First-principles data

Mn diffusion along the coincidence interface of Cu(111) with two sheets of graphene, matched at 12:13 surface cells, rotated by 16.1°, graphene strained by -1.5% and -1.5% | RPBE+D4 (remark: the same calculation in r2SCAN missed its lab check; an idealized interface; its electronic state is unsure; its dispersion energy is unsure) | ΔE of the Mn interstitial or interstitialcy vs. the most stable Mn configuration there 1.45 eV